Relaxed structures from a DFT study of the gas-phase protolysis Si(NH2)(OCH3)3 + NH3 → Si(NH2)2(OCH3)2 + CH3OH

They can include metastable forms and fragments. Learned potentials proposed many of the starting structures.

The products' complex (3 C, 14 H, 2 N, 3 O and 1 Si atoms, singlet), relaxed in ωB97X-D3(BJ):
23
pbc="F F F"
C 2.034 -1.698 1.838
H 2.547 -1.816 2.805
H 2.768 -1.359 1.087
H 1.651 -2.686 1.525
O 0.982 -0.765 1.997
Si 0.036 -0.316 0.729
N -0.977 0.868 1.377
H -0.813 1.306 2.265
H -1.771 1.215 0.86
O -2.692 0.547 -1.127
C -2.067 1.065 -2.29
H -0.977 1.188 -2.154
H -2.239 0.423 -3.174
H -2.508 2.053 -2.496
O 0.994 0.133 -0.533
C 1.852 1.255 -0.429
H 1.286 2.167 -0.169
H 2.63 1.099 0.338
H 2.344 1.41 -1.401
N -0.899 -1.562 -0.013
H -1.495 -2.126 0.576
H -2.23 -0.276 -0.885
H -0.458 -2.126 -0.725
